DFT results

We ran GGA-PBEsol on Pt diffusion along the coincidence interface of Cu(111) with bcc Ta(110) (domain matching at 14:10 surface unit cells, 10.2° twist, Ta carrying strains of 3.1% and -2.7%) (remark: the same calculation in r2SCAN missed its lab check; an idealized interface) and found that its excess energy of Pt on a substitutional site over the most favorable Pt configuration there is 0.00 eV and its ΔE(Pt_Cu–V_Cu) vs. the lowest-energy Pt configuration there is 0.58 eV.